Simulation summary

DFT (r2SCAN) run on orthorhombic CuNi₂Ca₂ in Immm finished: bulk elastic modulus = 69 GPa